Computed values

Crystal; Symmetry; System; Functional; Remark; Maximum zone-center phonon frequency (no LO-TO splitting) [cm⁻¹]
tetragonal TaGa2Al; I4/mmm; -; HSE06; without LO-TO splitting; 337
orthorhombic Ga2Al3P4As; Imm2; at 8 GPa; r²SCAN; without LO-TO splitting; 506
monoclinic LaInSe2; P21; -; PBEsol; "doubtful: it relaxed to a cell whose proportions differ from the given one's by over 8%; without LO-TO splitting"; 196
manganese aluminum boride MAB phase; -; +2% biaxial strain in the (001) plane; r²SCAN; without LO-TO splitting; 869